orthorhombic Zn<sub>3</sub>CdSSe<sub>2</sub>Te (Ima2) | DFT-HSE06 | formation enthalpy: -0.7 eV per atom
monoclinic FeIr<sub>4</sub>Rh<sub>3</sub> (C2/m) | PET-OMat-S (machine-learned potential) | bulk modulus B: 192 GPa
triclinic CdAl<sub>2</sub>S<sub>3</sub>Se (P1), neutral cadmium-on-aluminum antisite defect (site 1 of 2), 35-atom cell | DSH | calculated largest gap near E<sub>F</sub>: 3.084 eV | calculated energy gap between occupied and unoccupied states: 0.622 eV | net spin magnetisation per cell: 1 Bohr magnetons | highest spin moment of any atom: 0.323 Bohr magnetons
(001)-oriented monoclinic Mn<sub>2</sub>Ni<sub>4</sub>Zn<sub>3</sub> surface (C2/m), 7.4 Å film | DFT-PBEsol | E<sub>surf</sub>: 1.8 J/m2
Nb<sub>2</sub>AlC MAX phase, magnesium dopant on an aluminum site, 1 in 8 | DFT-r2SCAN | density of electronic states g(E) within roughly 0.4 eV on either side of the Fermi level: 0.355 states/eV per atom
(100)-oriented tetragonal BaZnGe<sub>3</sub> surface (I4mm), 4.7 Å film | DFT-r2SCAN | E<sub>surf</sub>: 0.5 J/m2
tetragonal ScFeSi (P4/nmm) | DFT-HSE06 (remark: doubtful: it includes the strain energy of another functional's geometry) | formation enthalpy: -0.3 eV per atom
monoclinic ordered In<sub>0.5</sub>Al<sub>0.5</sub>N (Cm), silicon dopant on an aluminum site (site 2 of 3), 1 in 8 | DFT-HSE06 | ΔE<sub>sub</sub>: 2.0 eV